Computed values

tetragonal KNb4O5F (P4/mmm) (sheared by +3.6% between the [100] and [001] axes) was studied in r2SCAN+rVV10, where its density of electronic states g(E) within roughly 0.4 eV on either side of the Fermi level equals 0.204 states/eV per atom.